DFT results

- N2O on amorphous InGaZnO4 with 6.9 OH/nm², coverage 0.86 per nm², intact: RPBE-D3//r2SCAN+rVV10 (remark: not checked against measurements; one small patch, and a learned potential made the glass; the surface is metastable, as it has a lower form) adsorption energy (negative if bound) -0.27 eV
- gaseous tris(methylcyclopentadienyl)scandium (Sc(MeCp)3), C atom (bonded to H, 2 C and Sc; C-C 1.41 Å, C-Sc 2.67 Å; one of 6 alike), isolated molecule: r2SCAN+rVV10 bond length C-H 1.08 Å
- amorphous Al2O3 with 7.2×10¹⁴ OH/cm², reaction O-H* + Hf(NMe2)4 → O-Hf(NMe2)3* + HNMe2 (Hf(NMe2)4 = tetrakis(dimethylamido)hafnium) at a full inhibitor layer of acetylacetone (enol) (bound by Hacac + OH* → C5H7O2* + H2O; 3.6 per nm²), 1.11 nm² cell, gas at 10 Pa: transition-state theory on optB88-vdW//r2SCAN+rVV10 (remark: not checked against measurements; from a constrained structure, not a true saddle; one patch of a glass that a learned potential made; the slab has a lower form; with estimated vibrations) Arrhenius activation energy of the reaction from the adsorbed state (250 °C) 1.77 eV, log10 of the rate constant of the reaction from the adsorbed state in s⁻¹ (250 °C) -4.0, log10 of the reaction probability per collision (250 °C) -18.4
- rearranged form of amorphous SiO2 with OH, recoil ejection of O from the surface, kick along the outward normal to the O atom, which has 2 O-Si bonds to the surface and lies 1.59 Å below the highest atom, 1.45 nm² cell at 0 K: r2SCAN molecular dynamics (remark: not checked against measurements; a learned potential made the glass) threshold recoil energy 12.2 eV, ratio of the threshold recoil energy to the frozen-atom removal energy 1.31